With r²SCAN+SOC, we obtain for Nb substituting for Ti in Ti3Si (Pm-3n) (1 in 24) a ΔE_sub of 0.00 eV.
With r²SCAN+D3(BJ)-ATM, we obtain for a Se-on-As substitution (site 2 of 6) in In3Ga5P2As6 (Cm, no. 8) (substitution level 1/18) (remark: doubtful) a ΔE_sub of 0.28 eV.
With PET-OMat-S (machine-learned potential), we obtain for a Sb-on-Pd substitution (9-fold site) in Pd3S (Cmcm, no. 63) (substitution level 1/24) a ΔE_sub of 0.20 eV.
With SevenNet-0 (machine-learned potential), we obtain for a Br-on-Te substitution in MgPd7Te2 (Fmmm, no. 69) (substitution level 1/6) a ΔE_sub of 1.67 eV.